formula; space group; functional; remark; result
Tl2SiSe2S; C2/m; r²SCAN+rVV10; elastically unstable; density 6.24 g/cm³
Au₂Pd₅Y; Pbam; r2SCAN; -; "electrons per atom (filled shells, Y 4d) 2.0; band centre from the Fermi level (filled shells, Y 4d) -3.27 eV; electrons per atom (filled shells, Pd 4d) 9.4; band centre from the Fermi level (filled shells, Pd 4d) -2.39 eV; electrons per atom (filled shells, Au 5d) 9.7; band centre from the Fermi level (filled shells, Au 5d) -4.42 eV"
La6PtSe2S3; C2/m; r²SCAN+rVV10; -; "electrons per atom (filled shells, La 5d) 2.1; electrons per atom (filled shells, La 4f) 0.2; band centre from the Fermi level (filled shells, La 4f) -2.71 eV; electrons per atom (filled shells, Pt 5d) 8.9; band centre from the Fermi level (filled shells, Pt 5d) -3.61 eV; electrons per atom (filled shells, Se 4p) 4.4"
AgGa₅Se₈; P-42m; r²SCAN+rVV10 shifted to the HSE06 gap; -; "theoretical onset above band gap 0.30 eV; onset of direct absorption at 10 per μm 3.25 eV; direct absorption at 589 nm 2.6 per μm; efficiency of an ideal solar cell 0.5 μm thick by direct absorption 21.3 %"